tetragonal RbZnP (space group P4/nmm); r2SCAN+rVV10; computed band gap: 0.4 eV
orthorhombic Cs2SO4 (space group Fddd); hybrid DFT (HSE06); computed band gap: 6.3 eV
tetragonal ordered ZnTe0.25S0.75 (space group I-42m), no spin; DFT (r2SCAN); computed band gap: 2.1 eV
CaZnF4 (space group I41/a); DD-r2SCANH with spin-orbit coupling; computed band gap: 11.2 eV
monoclinic Ag2Hg5Al4Se12 (space group P2_1); hybrid DFT (HSE06); computed band gap: 1.4 eV
hexagonal LiBa4Nb3O12 (space group P6_3mc); hybrid DFT (HSE06); computed band gap: 4.2 eV
monoclinic Ba2GeTe4 (space group P2_1/m); hybrid DFT (HSE06); computed band gap: 1.2 eV
monoclinic Bi2InS4Cl (space group C2/m); hybrid DFT (HSE06); computed band gap: 2.3 eV
B3 BeTe; DD-RSH-CAM with spin-orbit coupling; computed band gap: 2.6 eV [observed: band gap 2.8 eV (zinc blende, 300 K, indirect, optical reflection)]
RbBrF (space group I4/mmm); r2SCAN+rVV10; computed band gap: 2.5 eV
orthorhombic PbLuCuSe2S (space group Cmcm); an optimally tuned hybrid with spin-orbit coupling; computed band gap: 2.0 eV
orthorhombic KLiPdAs2 (space group Cmcm); hybrid DFT (HSE06); computed band gap: 0.8 eV